Simulation summary

1. wurtzite GaN (P63mc), vacancy of Ga next to a vacancy of N, charge +2, spin 1, about Cs symmetry, nucleus: N with 3 Ga at 1.92 to 1.93 Å, with the most spin, mean of 2 alike: hybrid DFT (HSE06) p-projected spin magnetization within the atom's PAW sphere 0.528 electrons
2. bixbyite In2O3 (Ia-3), Ga on In's site, charge +1, spin 1/2, on the In site with 6 O at a mean 2.18 Å, about C1 symmetry, nucleus: O with 1 Ga at 2.13 Å and 2 In at 2.23 to 2.34 Å, with the most spin: hybrid DFT (HSE06) p-projected spin magnetization within the atom's PAW sphere 0.616 electrons
3. monoclinic HfO2 (P21/c, #14), yttrium dopant on a hafnium site, charge 0, spin 1/2, about C1 symmetry, nucleus: O with 3 Hf at 2.04 to 2.16 Å, 2.74 Å from the atom with the most spin: hybrid DFT (HSE06) (remark: a lower, rearranged state exists) p-projected spin magnetization within the atom's PAW sphere 0.057 electrons
4. wurtzite AlN, complex of a vacancy on the nitrogen sublattice and a carbon dopant on a nitrogen site, charge +3, spin 1/2, about Cs symmetry, nucleus: N with 4 Al at 1.88 to 1.92 Å, 3.08 Å from the atom with the most spin, mean of 2 alike: hybrid DFT (HSE06) p-projected spin magnetization within the atom's PAW sphere 0.046 electrons
5. beta-Ga2O3, copper dopant on a gallium site, charge -1, spin 1/2, on the Ga site with 6 O at a mean 2.00 Å, about C1 symmetry, nucleus: O with 2 Ga at 1.82 Å and 1 Cu at 1.95 Å, 1.95 Å from the atom with the most spin: hybrid DFT (HSE06) p-projected spin magnetization within the atom's PAW sphere 0.036 electrons
6. alpha-Al2O3 (R-3c), interstitial H next to interstitial H, charge -1, spin 1/2, about C1 symmetry, nucleus: O with 4 Al at 1.86 to 1.99 Å and 1 H at 2.02 Å, 2.02 Å from the atom with the most spin: hybrid DFT (HSE06) (remark: this charge is never the stable one) p-projected spin magnetization within the atom's PAW sphere 0.042 electrons
7. hexagonal La2O3, carbon dopant on a lanthanum site, charge +3, spin 1, about C1 symmetry, nucleus: O with 5 La at 2.70 to 2.79 Å and 2 O at 2.94 to 2.99 Å, with the most spin: hybrid DFT (HSE06) (remark: a lower, rearranged state exists; not fully relaxed) p-projected spin magnetization within the atom's PAW sphere 0.705 electrons
8. beta-Si3N4 (P63/m, #176), complex of a vacancy on the nitrogen sublattice and a boron dopant on a silicon site, charge -1, spin 1/2, on the N site with 3 Si at a mean 1.73 Å, about Cs symmetry, nucleus: N with 3 Si at 1.70 to 1.83 Å, 1.83 Å from the atom with the most spin: hybrid DFT (HSE06) (remark: this charge is never the stable one) p-projected spin magnetization within the atom's PAW sphere 0.042 electrons
9. monoclinic ZrO2 (P21/c), vacancy of O next to a vacancy of Zr, charge -1, spin 1/2, on the O site with 3 Zr at a mean 2.09 Å, about C1 symmetry, nucleus: O with 2 Zr at 1.93 to 2.00 Å, 2.82 Å from the atom with the most spin: hybrid DFT (HSE06) (remark: this charge is never the stable one) p-projected spin magnetization within the atom's PAW sphere 0.023 electrons
10. monoclinic InGaZnO4 (P2/m, #10), complex of interstitial oxygen and a silicon dopant on a gallium site, Ga and Zn ordered in rows, charge 0, spin 1/2, about C1 symmetry, nucleus: O with 2 Ga at 1.82 to 2.11 Å and 2 Zn at 1.98 to 2.00 Å, 2.53 Å from the atom with the most spin: hybrid DFT (HSE06) (remark: this charge is never the stable one) p-projected spin magnetization within the atom's PAW sphere 0.016 electrons
11. α-quartz SiO2 (P3221), N on O's site next to interstitial Cu, charge +1, spin 1/2, about C1 symmetry, nucleus: O with 2 Si at 1.67 to 1.68 Å and 1 Cu at 1.93 Å, 1.93 Å from the atom with the most spin: hybrid DFT (HSE06) p-projected spin magnetization within the atom's PAW sphere 0.013 electrons
12. Si2N2O (Cmc21), O on N's site, charge -2, spin 1/2, about C1 symmetry, nucleus: O with 3 Si at 1.75 to 1.88 Å, part of the defect, 1.78 Å from the atom with the most spin: hybrid DFT (HSE06) (remark: this charge is never the stable one) p-projected spin magnetization within the atom's PAW sphere 0.042 electrons
13. anatase TiO2, complex of an interstitial hydrogen atom and a nitrogen dopant on an oxygen site, charge +1, spin 1/2, about Cs symmetry, nucleus: N with 1 H at 1.03 Å and 3 Ti at 2.07 to 2.47 Å, part of the defect and with the most spin: hybrid DFT (HSE06) (remark: this charge is never the stable one) p-projected spin magnetization within the atom's PAW sphere 0.534 electrons
14. tetragonal HfSiO4 (I41/amd, #141), vacancy on the oxygen sublattice, charge -3, spin 1/2, about Cs symmetry, nucleus: O with 1 Si at 1.63 Å and 2 Hf at 2.12 to 2.25 Å, 3.73 Å from the atom with the most spin, mean of 2 alike: hybrid DFT (HSE06) (remark: the state is in doubt) p-projected spin magnetization within the atom's PAW sphere 0.004 electrons
15. zircon (ZrSiO4), vacancy on the silicon sublattice, charge -1, spin 1/2, about C1 symmetry, nucleus: O with 2 Zr at 1.95 to 1.96 Å, 2.52 Å from the atom with the most spin: hybrid DFT (HSE06) (remark: the state is in doubt) p-projected spin magnetization within the atom's PAW sphere 0.023 electrons